Calculated properties

Q: What does SevenNet-0 (machine-learned potential) give for the Fe$_\text{W}$ defect in CNbW (P3m1) (1/9 substitution)?
A: The substitution energy is 1.01 eV.

Task: estimate the PET-OMAD-S (machine-learned potential) result for the PdPtTe$_4$(001) surface (P2$_1$/c) (9.9-Å-thick slab).
Answer: surface energy 0.33 J/m2

Q: What does GGA-PBEsol give for AgCs$_5$S$_3$ (P-62m)?
A: The hole mass (harmonic mean over directions) is 2.249 m_e.

Task: estimate the GGA-PBE result for Ba$_2$O$_6$SnTi (Fm-3m).
Answer: formation energy -2.64 eV/atom

Q: What does LDA give for a neutral H interstitial in WC-type TaC (P-6m2) (36-atom cell, Ta-rich)?
A: The formation energy is -0.46 eV.

Task: estimate the GGA-PBEsol result for a two-dimensional structure of Se$_4$TaW.
Answer: work function 5.38 eV

Task: estimate the HSE06 result for CuSiO3 (Cm).
Answer: largest spin moment on one atom 0.675 μB

Task: estimate the GGA-PBE result for the (10-10) surface of 4H-SiC (P63mc) (8.0 Å film, hydrogen-capped).
Answer: electron affinity 2.19 eV